First-principles data

- amorphous InGaZnO4, Zn atom (with a share of the trapped electrons; neighbours O at 1.99, 1.99 and 2.19 Å; nearest metal In at 2.55 Å; 1.61 Å from the defect) at an O vacancy holding one H (charge -1; as H on metal; the missing O was bonded to 3 In and 1 Zn; nearest metals Zn at 1.6 Å, In at 1.9 Å, In at 2.4 Å, In at 2.4 Å and Ga at 3.5 Å): HSE06 on r2SCAN geometries (remark: such values missed their lab check; a learned potential made the glass; metals trap two of the electrons, and in HSE06 such forms are almost never as stable as charge +1) ⁶⁷Zn C_Q 27.6 MHz, asymmetry η<sub>Q</sub> of the quadrupole coupling tensor 0.41